Computed values

ZrTa<sub>5</sub>C<sub>6</sub> in P-3m1
functional: DFT (PBE)
density of states within about 0.4 eV of the Fermi energy: 0.301 states/eV per atom

Ti<sub>3</sub>MoSi<sub>8</sub> in C222, (001)-plane biaxial strain: -0.5%
functional: DFT (PBEsol)
density of states within about 0.4 eV of the Fermi energy: 0.321 states/eV per atom
strain energy: 0.909 meV/atom
half-trace of the in-plane stress tensor (compression negative): -1.873 GPa

HfZrN in Pm, (001)-plane biaxial strain: +0.75%
functional: DFT (PBEsol)
density of states within about 0.4 eV of the Fermi energy: 0.490 states/eV per atom
strain energy: 1.520 meV/atom
half-trace of the in-plane stress tensor (compression negative): 2.357 GPa

Ba<sub>10</sub>InAl<sub>10</sub>Bi in Pmm2, (001)-plane biaxial strain: +2.4%
functional: DFT (PBE)
density of states within about 0.4 eV of the Fermi energy: 0.534 states/eV per atom